Calculated properties

[r2SCAN] PtGaAlO5 [Cc, monoclinic]: density = 7.72 g/cm³, cohesive energy = 5.14 eV/atom
[r²SCAN+U+rVV10] BiCoGaO6 [P321]: density = 7.62 g/cm³
[r2SCAN] Ca2RuNbO7 [Ima2, orthorhombic]: density = 4.63 g/cm³, energy above competing phases = 40 meV/atom, cohesive energy = 5.90 eV/atom
[r2SCAN] Sc3O4 [P2_1/c, monoclinic]: density = 3.64 g/cm³, energy above competing phases = 65 meV/atom, cohesive energy = 6.96 eV/atom
[r²SCAN+rVV10] CaHg3As6O18Br2 [P1]: density = 5.95 g/cm³, energy above competing phases = 18 meV/atom, cohesive energy = 3.93 eV/atom
[r2SCAN] LuMn4C4 [I4/m, tetragonal]: density = 7.75 g/cm³, energy above competing phases = 89 meV/atom, cohesive energy = 5.41 eV/atom, states at Fermi level = 0.69 per eV per atom
[r²SCAN+rVV10] Ti3AlP4 [P2/m, monoclinic]: density = 3.69 g/cm³, energy above competing phases = 220 meV/atom, cohesive energy = 5.05 eV/atom, states at Fermi level = 0.35 per eV per atom
[r2SCAN] Rb3Ba7Ni5Ir5O30 [R3m, rhombohedral]: density = 7.15 g/cm³, energy above competing phases = 22 meV/atom, cohesive energy = 4.90 eV/atom
[r²SCAN+U] Fe32O35 [P1, triclinic]: density = 5.55 g/cm³, energy above competing phases = 47 meV/atom
[r²SCAN+rVV10] BaCr2Te4 [P-1, triclinic]: density = 5.55 g/cm³, energy above competing phases = 38 meV/atom, cohesive energy = 3.71 eV/atom
[r2SCAN] La2Mg3Ge3 [Im-3m, cubic], nonmagnetic calculation: density = 4.78 g/cm³, cohesive energy = 3.45 eV/atom, states at Fermi level = 0.562 per eV per atom
[r2SCAN] HfGeS [P4/nmm, tetragonal]: density = 9.02 g/cm³, energy above competing phases = -42 meV/atom, cohesive energy = 5.58 eV/atom, states at Fermi level = 0.13 per eV per atom [experiment: density = 9.09 g/cm³ (tetragonal, X-ray density)]